At the HSE06@PBE level, a freestanding sheet of AgBiCl4 shows an ionization potential of 7.4 eV.
According to DFT-PBE, TaMo6 [Fmmm, orthorhombic] (uniaxially strained by +1% along [010]) has a first-shell Mo bond distance (max.) of 3.240 Å and a ⟨ε⊥⟩ of -0.297 %.
At the MACE-MPA-0 (machine-learned potential) level, MgCoO2 [P3m1] (remark: not the ground state) shows a lowest zone-center optical phonon frequency (negative if imaginary) of 52.82 cm⁻¹.
According to DFT-PBEsol, WPt6Al6 [Cm, monoclinic] (-2% (001) biaxial strain) has an a of 10.16 Å, a lattice constant b of 7.546 Å, a cell length c of 6.524 Å, a volumetric mass density of 12.45 g/cm^3, a mean nearest-neighbor separation of 2.528 Å and a shortest bond length from W to its first coordination sphere of 2.628 Å.
At the DFT-PBEsol level, PtNi3Si4 [Pm, monoclinic] (-0.8% (001) biaxial strain) shows a first-shell Ni bond distance (max.) of 2.831 Å and a (001) out-of-plane strain of 0.845 %.
At the rigid-ion Morse (force field) level, a freestanding sheet of SnGeO4 (+0.8% uniaxial strain along the shortest lattice vector) shows a strain energy Es of 0.775 meV/atom and a 2D uniaxial stress σ (positive in tension) of 1.130 N/m.
According to DFT-PBEsol, TlScS2 [P63/mmc, hexagonal] (-1% (0001) biaxial strain) has a (0001) out-of-plane strain of 0.614 %.
According to PET-MAD-S 1.6 (machine-learned potential), Zr2N2O [I4/mmm, tetragonal] (under an applied pressure of 4.5 GPa) has a lowest zone-center optical phonon frequency (negative if imaginary) of 135.0 cm⁻¹.
According to DFT-PBE, SrHgPBr [Pmm2, orthorhombic] (uniaxially strained by -2% along [001]) has an a of 4.556 Å, a lattice constant b of 6.099 Å, a cell length c of 4.514 Å, a volumetric mass density of 5.284 g/cm^3, a mean nearest-neighbor separation of 2.797 Å and a shortest bond length from Sr to its first coordination sphere of 3.086 Å.
According to MACE-MPA-0 (machine-learned potential), antifluorite dipotassium hexabromorhenate (+1% (111) biaxial strain) (remark: not the ground state) has a strain energy Es of 0.394 meV/atom and an average in-plane normal stress (+ tensile, − compressive) of 0.179 GPa.
At the DFT-PBEsol level, HfZr2TiO8 [Pm, monoclinic] (uniaxially strained by -0.5% along [001]) shows a CBM effective mass of 1.15 m0.
According to DFT-PBEsol, Sr2NbTiO6 [P4/mmm] has a volume per atom of 12 Å3/atom.
At the DFT-PBEsol level, Cs6OBr4 [R-3c, rhombohedral] (-1.5% (10-10) biaxial strain) shows a cell length c of 16.96 Å, a volumetric mass density of 4.187 g/cm^3, a mean nearest-neighbor separation of 3.109 Å, a shortest bond length from Cs to its first coordination sphere of 2.833 Å, a first-shell Cs bond distance (max.) of 2.855 Å and a (10-10) out-of-plane strain of 1.216 %.
According to rev-vdW-DF2, Ge2Pb3C3Sn2 [P3m1, trigonal] has a N(E) within ~0.2 eV of EF of 0.230 states/eV per atom.
At the DFT-PBE level, SrPbHf2O6 [P4/mmm] shows a volume per atom of 14 Å3/atom.
According to DFT-PBEsol, Li2AgSbBr6 [Fm-3m, cubic] (remark: without LO-TO splitting) has a highest Γ-point phonon frequency of 192 cm⁻¹.
According to rev-vdW-DF2, Hf3N2O3 [Cmcm, orthorhombic] (uniaxially strained by +1.5% along [001]) has a hole effective mass (harmonic mean over directions) of 0.984 m0.
According to DFT-PBE, MnP2FeO6 [R3, rhombohedral] has a volume per atom of 16 Å3/atom.
At the PBE+D3(BJ) level, CuIn [Pm-3m, cubic] shows an enthalpy of formation of 0.2 eV per atom.
At the EAM (force field) level, AgAu2 [Cmcm, orthorhombic] ((001) plane strained biaxially by +1%, remaining dimensions unchanged) shows a strain energy Es of 3.063 meV/atom and an average in-plane normal stress (+ tensile, − compressive) of 2.834 GPa.
At the Tersoff (force field) level, 4H-germanium (-1.5% (10-10) biaxial strain) shows a strain energy Es of 5.774 meV/atom and an average in-plane normal stress (+ tensile, − compressive) of -2.782 GPa.
According to DFT (LDA), K2TaNbO6 [R3m, rhombohedral] (-1.5% (0001) biaxial strain) has a volume per atom of 12 Å3/atom.
According to GFN1-xTB (tight binding), TaSi3C4 [P3m1] has a bulk modulus B of 179 GPa.
According to hybrid DFT (HSE06), Rb6Cl5Br [Cmmm, orthorhombic] has a calculated smallest valence-to-conduction band gap at the same k-point of 5.866 eV.